Simulation summary

## NbTaMgO₆ [P4̄2₁m], +3% (100) biaxial strain
GGA-PBEsol results
lattice constant c: 9.440 Å
density: 6.230 g/cm³
mean distance to the nearest neighbour: 2.005 Å
shortest distance from Mg to its first shell of neighbours: 2.088 Å
longest distance from Mg to its first shell of neighbours: 2.166 Å
strain normal to the (100) plane: -3.290 %